HF attack on the germanium model cluster Ge(GeH₃)F₂-GeH₃ with Ge–Ge bond rupture in aqueous solution, 3 further explicit waters, etchant at 1 mol/L, direct path with no adduct | r²SCAN-D4/SMD//B3LYP-D4 (remark: this method missed its lab check; the change with temperature is unreliable; ωB97M-V's barriers for Ge and SiGe are far above those from measured etch rates) | log10 of the Eyring rate per bond in s⁻¹ (80 °C, 1 mol/L of etchant): -9.2
Si–H bond cleavage in SiHF₂-H by F⁻ in aqueous solution, 3 further explicit waters, etchant at 1 mol/L, associative path | DLPNO-CCSD(T)/CBS//B3LYP-D4 plus ωB97M-V/SMD solvation (remark: this method missed its lab check; the change with temperature is unreliable) | log10 of the Eyring rate per bond in s⁻¹ (80 °C, 1 mol/L of etchant): -3.4
aqueous Si–N bond cleavage in Si(NH₂)₃-NHSi(OH)₃ (Si3N4 cluster model) by H2O with the assistance of H₃PO₄, 3 further explicit waters, etchant at 1 mol/L, associative path | ωB97M-V/C-PCM//B3LYP-D4 (remark: this method missed its lab check; the change with temperature is unreliable; probably overstates the barrier, as another protonated group would leave first; another path, with a much lower barrier, may be taken instead; ωB97M-V's Si-N barriers are far below those from measured etch rates) | log10 of the Eyring rate per bond in s⁻¹ (80 °C, 1 mol/L of etchant): 0.5 | log10 of the Eyring rate per bond in s⁻¹ (160 °C, 1 mol/L of etchant): 2.7
Ga-Sb bond oxidation in an aqueous medium with H₂O₂ as the oxidizing agent (GaSb represented by a Ga(OH)₂(H₂O)-SbH₂ cluster), 3 further explicit waters, etchant at 1 mol/L, multistep oxidation | ωB97M-V/C-PCM//B3LYP-D4 (remark: this method missed its lab check; the change with temperature is unreliable; B3LYP-D4 and ωB97M-V disagree, so the saddle may be misplaced; probably too high, as this functional overestimates saddles with a long O-O bond; the metal has fewer neighbors than in many solids, so may react far more easily than its film; the metal may hold too few waters; ωB97M-V's barriers on metals are below measured ones) | log10 of the Eyring rate per bond in s⁻¹ (80 °C, 1 mol/L of etchant): -4.6
aqueous oxidation of the Ge-Ge bond of GeH2(GeH3)-GeH3 (a cluster model of germanium) by H2O2 with H3O⁺, 3 further explicit waters, etchant at 1 mol/L, its parts already together, one-step oxidation | ωB97M-V/C-PCM//B3LYP-D4 (remark: this method missed its lab check; the change with temperature is unreliable; probably too high, as this functional overestimates saddles with a long O-O bond; ωB97M-V's barriers for Ge and SiGe are far above those from measured etch rates) | log10 of the Eyring rate per bond in s⁻¹ (80 °C, 1 mol/L of preassociated etchant): -9.7
the aqueous cleavage of the Si-C bond of SiF-CH2 at a corner of the cage Si4(CH2)6, whose other corners bear H (a cluster model of SiC) by OH⁻, 3 further explicit waters, etchant at 1 mol/L, associative path | ωB97M-V/C-PCM//B3LYP-D4 (remark: this method missed its lab check; the change with temperature is unreliable) | log10 of the Eyring rate per bond in s⁻¹ (80 °C, 1 mol/L of etchant): -4.9
the aqueous cleavage of the Si-O bond of SiF3-OSi(OH)F2 (a cluster model of SiO2) by water, 3 further explicit waters, in pure water, associative path | r²SCAN-D4/SMD//B3LYP-D4 (remark: this method missed its lab check; the change with temperature is unreliable) | log10 of the Eyring rate per bond in s⁻¹ (80 °C, in pure water): 9.1 | log10 of the Eyring rate per bond in s⁻¹ (160 °C, in pure water): 8.7
aqueous reaction Hf(OH)₃-NH₂ + F⁻ (Hf–N cleavage, cluster model of an oxidized Hf nitride surface), 3 further explicit waters, etchant at 1 mol/L, a path on which the metal first binds the new group | r²SCAN-D4/SMD//B3LYP-D4 (remark: this method missed its lab check; the change with temperature is unreliable; the metal has fewer neighbors than in many solids, so may react far more easily than its film; the metal may hold too few waters; ωB97M-V's barriers on metals are below measured ones) | log10 of the Eyring rate per bond in s⁻¹ (80 °C, 1 mol/L of etchant): 6.7
aqueous-phase HCl attack cleaving the Ge–N linkage of the Ge(OH)₃-NH₂ cluster representing an oxidized germanium nitride surface, 3 further explicit waters, etchant at 1 mol/L, its parts already together, associative path | r²SCAN-D4/SMD//B3LYP-D4 (remark: this method missed its lab check; the change with temperature is unreliable) | log10 of the Eyring rate per bond in s⁻¹ (80 °C, 1 mol/L of preassociated etchant): 6.7
the aqueous oxidation of the Ge-Si bond of Ge(SiH3)2(OH)-SiH3 (a cluster model of SiGe) by peracetic acid, 3 further explicit waters, etchant at 1 mol/L, multistep oxidation | ωB97M-V/C-PCM//B3LYP-D4 (remark: this method missed its lab check; the change with temperature is unreliable; the vibrations don't confirm a saddle; ωB97M-V's barriers for Ge and SiGe are far above those from measured etch rates) | log10 of the Eyring rate per bond in s⁻¹ (80 °C, 1 mol/L of etchant): -0.6
aqueous reaction Si(NH₂)₂NH(SiH₂NH)₃ (ring cluster model of silicon nitride) + HF with Si–N cleavage at Si(NH₂)₂-NH, 3 further explicit waters, etchant at 1 mol/L, associative path | r²SCAN-D4/SMD//B3LYP-D4 (remark: this method missed its lab check; the change with temperature is unreliable; probably overstates the barrier, as another protonated group would leave first; ωB97M-V's Si-N barriers are far below those from measured etch rates) | log10 of the Eyring rate per bond in s⁻¹ (80 °C, 1 mol/L of etchant): 5.0
Si-H bond cleavage in Si(GeH₃)(SiH₃)(OH)-H (SiGe cluster model) by aqueous HF₂⁻, 3 further explicit waters, etchant at 1 mol/L, associative path | PBE0-D3(BJ)/SMD//B3LYP-D4 (remark: this method missed its lab check; the change with temperature is unreliable) | log10 of the Eyring rate per bond in s⁻¹ (80 °C, 1 mol/L of etchant): 3.5